Computed values

CeCrB4 (Pbam) by r2SCAN + SOC => magnetic anisotropy constant 0.10 MJ/m³, magnetic anisotropy energy 0.040 meV per magnetic atom
K2AgIrCl6 (R-3, no. 148), 193Ir Mössbauer resonance by r2SCAN+rVV10 => quadrupole splitting (Ir) -0.23 mm/s, field gradient Vzz (Ir) -1.52 ×10²¹ V/m², field gradient's asymmetry (Ir) 0.00
Pd7AuP2 (I4/mmm, no. 139) by r²SCAN => field gradient Vzz (Au) 2.31 ×10²¹ V/m², field gradient's asymmetry (Au) 0.00, quadrupole coupling size (Au) 30.5 MHz, highest NQR line (Au) 15.3 MHz
Pd9Pt2Ag (P4/mmm, no. 123) by r2SCAN + SOC => magnetic anisotropy field 14 T
V2ZnAl (P4/mmm, no. 123) by r2SCAN + SOC => orbital moments (spins along a, V) -0.016 μB
Y3BeCrS7 (P63) by r2SCAN + SOC => magnetic anisotropy constant -0.033 MJ/m³, magnetic anisotropy energy -0.050 meV per magnetic atom
Ni4Rh7Ir (P-1, no. 2), 193Ir Mössbauer resonance by r²SCAN => quadrupole splitting (Ir) -0.63 mm/s, field gradient Vzz (Ir) -3.96 ×10²¹ V/m², field gradient's asymmetry (Ir) 0.48
AgBiF4 (P4/mmm, no. 123), S_F defect by DD-RSH-CAM => transition level above valence band (+1/0) 2.67 eV, transition level below conduction band (+1/0) 3.43 eV
SrCaSi (Pnma, no. 62), Sr_i defect, at the allowed chemical potentials that minimize its formation energy by r2SCAN with HSE06 band edges (remark: further charges may be stable) => formation energy with Fermi level in mid gap 2.18 eV
La2PtSn (Amm2, no. 38) by r²SCAN => field gradient Vzz (Pt) 29.5 ×10²¹ V/m², field gradient's asymmetry (Pt) 0.17
Na2OsF6 (P-31m), 189Os Mössbauer spectrum by r²SCAN => quadrupole coupling (Os) -32.78 mm/s, field gradient Vzz (Os) -46.0 ×10²¹ V/m², field gradient's asymmetry (Os) 0.00
ZnMoTeO6 (P2_12_12, no. 18), Fe_Zn defect by r2SCAN+rVV10 with HSE06 band edges => transition level above valence band (+3/+2) 0.13 eV, transition level above valence band (+2/+1) 0.37 eV
SrCaMn2O6 (Cmmm, no. 65) by r2SCAN + SOC => orbital moments (spins along b, Mn) -0.016 μB, orbital moments (spins along c, Mn) -0.015 μB
Fe(SO4)2 (P-1, no. 2) by r2SCAN+rVV10 => volume 12 Å³/atom
CaFeTi(PO4)3 (R3c), at 300 K by r2SCAN+U => lattice thermal conductivity within one 100 nm grain (a) 2.0 W/(m K), lattice thermal conductivity within one 100 nm grain (b) 2.0 W/(m K), lattice thermal conductivity within one 100 nm grain (c) 1.7 W/(m K)
Zr3IrPdAuZn3 (P-6, no. 174), 193Ir Mössbauer resonance by r²SCAN => quadrupole splitting (Ir) 6.13 mm/s, field gradient Vzz (Ir) 39.8 ×10²¹ V/m², field gradient's asymmetry (Ir) 0.00
Zr2Se(100)/SiO2(001) [P4_32_12] interface by r2SCAN+rVV10 with HSE06 band edges (remark: this method failed a lab check: a barrier's change between two metals on one substrate) => electron barrier 2.93 eV, hole barrier 4.66 eV
K2CuNiF6 (P4/mbm) by r2SCAN+U => net moment 0.0 μB/atom
W3MoTe2Se6 (P-6m2) by HSE06 + SOC => undoped conductivity over relaxation time (c, 600 K) 4.6e-05 ×10¹⁸ per Ω m s, undoped conductivity over relaxation time (c, 900 K) 0.0023 ×10¹⁸ per Ω m s
Sc2MgIr2 (Immm, no. 71) by r²SCAN => field gradient Vzz (Ir) -36.1 ×10²¹ V/m², field gradient's asymmetry (Ir) 0.41, quadrupole coupling size (Ir) 713 MHz, highest NQR line (Ir) 366 MHz
La3CoSiS7 (P63) by r²SCAN => mean field temperature 108 K, Curie Weiss temperature -116 K
Hf4MnPd (P4/mmm, no. 123) by r2SCAN + SOC => orbital moments (spins along a, Mn) -0.039 μB
hexagonal YPdAl (P-62m), neutral Y vacancy, Y-rich by r²SCAN => unrelaxed formation energy 3.48 eV
CdSnAsP (I212121) by r2SCAN+rVV10 => rms displacement at 298 K (Cd, a) 0.127 Å, rms displacement at 298 K (Cd, b) 0.124 Å, rms displacement at 298 K (Cd, c) 0.129 Å, rms displacement at 298 K (Sn, a) 0.103 Å, rms displacement at 298 K (Sn, b) 0.101 Å, rms displacement at 298 K (Sn, c) 0.097 Å
C10H12Cl2O4 (P2_1/c, no. 14) by r2SCAN+rVV10 shifted to the HSE06 gap => Abbe number 13
atacamite Cu2(OH)3Cl, at a temperature of 300 K by r²SCAN => tunnelling percent of conductivity 8
La2ZnCrO6 (P-1, no. 2) by r2SCAN + SOC => orbital moments (spins along [1 1 −0.03], Cr) -0.034 μB, orbital moments (spins along [−0.65 1 −0.38], Cr) -0.033 μB
Fe4Ni15Ir (P4/mmm) by r²SCAN => field gradient Vzz (Ir) -6.38 ×10²¹ V/m², field gradient's asymmetry (Ir) 0.00, quadrupole coupling size (Ir) 126 MHz, highest NQR line (Ir) 63.0 MHz
ZrCoRuSn (F-43m, no. 216) by r²SCAN => colour CIELAB (a*) -6, colour CIELAB (C*) 6
NiIr3Si2 (Pmc2_1, no. 26) by r²SCAN => field gradient's asymmetry (Ni) 0.05
trigonal GeO2(10-10) on top of BaTiSi3O9(11-20) by r2SCAN+rVV10 => work of separation 1.21 J/m², interface dipole -0.06 eV
Nd(SO4)(OH) (P2_1/c, no. 14), O_i defect, at the allowed chemical potentials that minimize its formation energy by r2SCAN with HSE06 band edges => formation energy with Fermi level in mid gap 2.66 eV